First-principles data

DFT (LDA) run on CaPd4O8 (space group R-3m), -1.5% biaxial strain in the (0001) plane (remark: doubtful: the average over energy may be far from the value at the Fermi level itself, and can even change the other way) finished: D(E) averaged from about 0.4 eV below to about 0.4 eV above E_F = 0.791 states/eV per atom
PBEsol+SOC run on PuIn2 (space group Cmmm), +2.25% biaxial strain in the (100) plane (remark: not the ground state) finished: net magnetization = 0.0 μ_B/atom
r²SCAN+SOC run on NaAu3ZrTe4 (space group P-42m), -2.4% biaxial strain in the (100) plane (remark: doubtful) finished: m_e* = 0.57 m_e
DFT (r2SCAN) run on monoclinic Co2CuFeGe8La4 (space group Cm), under an applied pressure of 7.5 GPa finished: D(E) averaged from about 0.4 eV below to about 0.4 eV above E_F = 0.483 states/eV per atom
DFT (r2SCAN) run on hexagonal B2Nb, (10-10) plane strained biaxially by +2.4% finished: unit-cell parameter c = 3.398 Å, D_calc = 6.629 g/cm^3, ⟨d_NN⟩ = 1.999 Å, shortest B–X distance (X in the first shell) = 1.771 Å, largest B–ligand distance in the first coordination shell = 1.819 Å, ε_zz (z normal to the (10-10) plane) = -1.144 % [experimental value: unstrained B2Nb (hexagonal, P6/mmm): a = 3.102, c = 3.285 Å, density = 6.97 g/cm³]
DFT (r2SCAN) run on Y3TaO7 (space group Cmcm), -3% biaxial strain in the (010) plane, other dimensions held finished: m_e* = 1.26 m_e
r²SCAN+D3(BJ) run on monoclinic Se3Zr (space group P21/m) finished: shortest Zr–X distance (X in the first shell) = 2.733 Å, largest Zr–ligand distance in the first coordination shell = 2.883 Å
EAM (force field) run on monoclinic Ta2TiW8 (space group C2/m) finished: incompressibility = 254 GPa
DFT (r2SCAN) run on tetragonal AgAl5In (space group P4/mmm) finished: formation energy from the elements = 0.1 eV atom⁻¹
DFT (PBEsol) run on HfTiIr4Zn2 (space group I-4m2), +1.6% biaxial strain in the (001) plane finished: mean atomic volume = 15 Å^3/atom
DFT (LDA) run on orthorhombic C2PbSi (space group Pmm2) (remark: doubtful) finished: average Fermi velocity = 6.685 10⁵ m/s
r²SCAN+rVV10 run on orthorhombic CeFeGe2 (space group Cmcm) finished: mean atomic volume = 18 Å^3/atom